DFT results

At the r2SCAN+rVV10 level, the (001) face of K2NiF4-type Sr2VO4 (18.9 Å film) (remark: doubtful: it includes the strain energy of another functional's geometry) shows a γ_surf of 0.88 J/m^2. At the PBEsol level, the (110) face of half-Heusler LiInSn [F-43m, #216] (11.8 Å film) shows a γ_surf of 0.55 J/m^2. According to r2SCAN, the (100) face of Nb2S5 [C2, #5] (7.8 Å film) has a γ_surf of 0.08 J/m^2. According to PBE, the (111) surface of Co [Fd-3m] (9.4 Å film) has a γ_surf of 2.39 J/m^2. When Co (phase not stated) is measured, the mean surface energy is 1.95 J/m² (at melting point). According to EAM (force field), the (010) face of TiW4 [Fmmm, #69] (6.7 Å film) has a γ_surf of 2.30 J/m^2. According to PBE, the (100) face of Zr4PtZn [C2/m, #12] (21.4 Å film) (remark: doubtful: it includes the strain energy of another functional's geometry) has a γ_surf of 2.24 J/m^2. According to LDA, the (110) face of MgIn [P4/mmm, #123] (6.9 Å film) has a γ_surf of 0.70 J/m^2. According to LDA, the (100) face of TaSiAs [P4/nmm, #129] (7.0 Å film) (remark: doubtful: it includes the strain energy of another functional's geometry) has a γ_surf of 2.22 J/m^2. According to PET-OMAD-S (machine-learned potential), the (010) face of ordered Zr0.5Ti0.5Si2 [Amm2, #38] (7.2 Å film) has a γ_surf of 1.99 J/m^2. According to RPBE+D3, the (001) face of GeSi2N4 [P21/m, #11] (13.6 Å film) (remark: doubtful: it includes the strain energy of another functional's geometry) has a γ_surf of 2.32 J/m^2. At the r2SCAN level, the (010) face of TiTa2NbO8 [Imm2, #44] (3.4 Å film) (remark: doubtful: it includes the strain energy of another functional's geometry) shows a γ_surf of 1.11 J/m^2. At the PBE level, the (11-20) face of ordered In0.5Al0.5N [P3m1, #156] (9.9 Å film) (remark: doubtful: it includes the strain energy of another functional's geometry) shows a γ_surf of 1.26 J/m^2.